First-principles data

- MgAg₆Zn (P4/mmm, no. 123), neutral Zn(Mg), 32-atom cell: r2SCAN near-Fermi-level density of states (DOS, window half-width ≈ 0.4 eV) 0.274 states/eV per atom
- TaNbVN₃ (P3m1, no. 156), neutral Ta(V), 24-atom cell: LDA average outward displacement of the defect's nearest neighbors 0.038 angstrom, largest displacement of a host atom 0.042 angstrom
- In₄N₂PAs (I4̄2m, no. 121), neutral As(P), 32-atom cell: r2SCAN average outward displacement of the defect's nearest neighbors 0.058 angstrom, largest displacement of a host atom 0.059 angstrom
- Ba₂SrTi₃O₉ (P4mm, no. 99), neutral V(O) (site 3 of 6), 30-atom cell: PBE calculated maximum bandgap in the neighbourhood of the Fermi energy 1.883 eV, calculated electronic gap between occupied and empty levels 0.000 eV